Computed values

* Mg5Au6Ga in C2/m, monoclinic, neutral point defect Ga_Mg (next to 8 Au, 2 Ga and 4 Mg), 24-atom cell, from the pure elements: r²SCAN formation enthalpy 1.1 eV
* Ta2WCo9 in P4/mmm, tetragonal, neutral point defect v_Ta, 48-atom cell, from the pure elements: GAM (remark: doubtful: it includes the strain energy of another functional's geometry) formation enthalpy 2.5 eV
* InGa6AlN8 in F-43m, neutral N vacancy (next to 3 Ga and 1 In), 32-atom cell, from the pure elements: HSE06 (remark: doubtful: it includes the strain energy of another functional's geometry) formation enthalpy 2.9 eV
* PbCdS2 in P1, triclinic, neutral point defect S_Pb (site 3 of 3), 24-atom cell, from the pure elements: r²SCAN formation enthalpy 2.2 eV
* Ta7VC8 in P-1, neutral C vacancy (site 3 of 4), 32-atom cell, from the pure elements: r²SCAN formation enthalpy 0.7 eV
* Au2Ag2SnBi in I4mm, tetragonal, neutral point defect v_Bi, 30-atom cell, from the pure elements: HSE06 (remark: doubtful: it includes the strain energy of another functional's geometry) formation enthalpy 1.0 eV
* InGa5AsSb5 in P3m1, trigonal, neutral point defect Sb_Ga (site 5 of 5), 36-atom cell, from the pure elements: r²SCAN formation enthalpy 2.0 eV
* MnVP2O8F2 in P-1, neutral P vacancy, 28-atom cell, from the pure elements: HSE06 (remark: doubtful: it includes the strain energy of another functional's geometry) formation enthalpy 13.9 eV
* Ga6AlAs7 in C2, monoclinic, neutral point defect Ga_As (site 1 of 4), 56-atom cell, from the pure elements: r2SCAN+SOC (remark: doubtful: it includes the strain energy of another functional's geometry) formation enthalpy 2.6 eV
* In3Al5P6Sb2 in Cm, monoclinic, neutral point defect v_Sb (next to 4 Al), 48-atom cell, from the pure elements: r2SCAN+SOC (remark: doubtful: it includes the strain energy of another functional's geometry) formation enthalpy 2.1 eV
* Lu5Si3O in Fmmm, orthorhombic, neutral point defect v_O, 36-atom cell, from the pure elements: r²SCAN formation enthalpy 6.5 eV
* MgZr2Sn in I4/mmm, neutral Zr-on-Mg antisite, 36-atom cell, from the pure elements: GGA-PBEsol formation enthalpy -0.2 eV
* TiRu3Al2 in P4/mmm, neutral Ti-on-Al antisite, 24-atom cell, from the pure elements: optB88-vdW (remark: doubtful: it includes the strain energy of another functional's geometry) formation enthalpy -0.5 eV
* VSe2, neutral point defect Va_Se in a sheet, 36-atom cell, V-rich: r²SCAN (remark: doubtful: it includes the strain energy of another functional's geometry) formation enthalpy 1.3 eV
* theta-Al2O3, neutral point defect v_O (site 1 of 3), 30-atom cell, O-rich: PBEsol+D3(BJ) (remark: doubtful: it includes the strain energy of another functional's geometry) formation enthalpy 6.4 eV
* Ti2TaSn in P4/mmm, tetragonal, neutral point defect Ta_Ti, 32-atom cell, from the pure elements: r²SCAN formation enthalpy 0.3 eV